Simulation summary

DFT-HSE06 run on Pd2GeSi [P4mm], Ag substituting for Pd (10-fold site), 1 in 16 finished: substitution energy E_sub = 2.3 eV
DFT-HSE06 run on ordered Cd0.625Zn0.375Se [P3m1, no. 156], Va_Se^{×} center (site 4 of 8), supercell of 48 atoms finished: calculated maximum gap around the Fermi energy = 1.721 eV, calculated E_LUMO − E_HOMO = 1.721 eV
DFT-r2SCAN run on Al3Cu3Ni2 [P-62m, no. 189], Ga_Al center, 1 of 9 replaced finished: a = 6.497 Å, c-axis length = 2.699 Å, doped-site bond distance d_avg, averaged over the 12 nearest neighbours = 2.594 Å, relative change in mean atomic volume = 0.071 %
HSEsol run on Ba2Cu2Se5Th(010) slab [C2/m, no. 12], 4.2 Å thick finished: calculated bandgap = 2.7 eV
r2SCAN+SOC run on LaYGaAl [F-43m], Ge substituting for Al, 1 in 16 finished: substitution energy E_sub = -0.8 eV
PBEsol+DMFT run on Hf2S2Se4Ti [P-3m1, no. 164], Nb_Hf center, 1 of 8 replaced finished: long-time d-shell moment in the paramagnet (maximum over sites) = 0.223 μ_B, largest equal-time local magnetic moment of any d shell = 1.690 μ_B
DFT-PBEsol run on BiKTe2(11-20) slab [R-3m, no. 166], 4.5 Å thick finished: surface energy σ = 0.2 J m⁻²
HISS run on InSbSe3(100) slab [Pnma, no. 62], 10.1 Å thick finished: electron affinity χ = 4.7 eV
DFT-r2SCAN run on Cd4FeOTe2Se2 [C2] (remark: doubtful: the run may have ended in a false, metastable or unconverged electronic or spin state) finished: electronic DOS in a window of about ±0.4 eV centered on the Fermi energy = 0.278 states/eV per atom, degree of spin polarisation around EF = -97.53 %
DFT-r2SCAN run on Cd2Hg3Se6Zn [P3m1, no. 156] finished: a = 4.290 Å, c-axis length = 21.20 Å
DFT (LDA) run on FeZn2(110) slab [I4/mmm, no. 139], 9.1 Å thick (remark: doubtful: it includes the strain energy of another functional's geometry) finished: surface energy σ = 2.3 J m⁻²
DFT-r2SCAN run on InSn5(010) slab [Cmmm, no. 65], 7.2 Å thick (remark: doubtful) finished: electronic DOS in a window of about ±0.2 eV centered on the Fermi energy = 0.748 states/eV per atom